First-principles data

At the DFT (r2SCAN) level, LuSBr (space group Pmmn, #59) (remark: doubtful: it includes the strain energy of another functional's geometry) shows an enthalpy of formation of -2.31 eV/atom.

According to r²SCAN+D3(BJ), Ge2Si5C5 (space group Cm, #8) has an enthalpy of formation of 0.55 eV/atom.